Calculated properties

amorphous InGaZnO4 (cooled at 270 K/ps), Ga atom (bonded to 4 O; 3.73 Å from the defect) at an O vacancy (charge +2; the missing O was bonded to 1 Ga and 2 Zn; nearest metals Ga at 2.0 Å, Ga at 3.0 Å, Zn at 3.0 Å, Zn at 3.0 Å and Ga at 3.1 Å)
functional: HSE06 on r2SCAN geometries
remark: such values missed their lab check; a learned potential made the glass; includes a lasting rearrangement of the glass
⁷¹Ga quadrupole coupling constant (C_Q): -10.2 MHz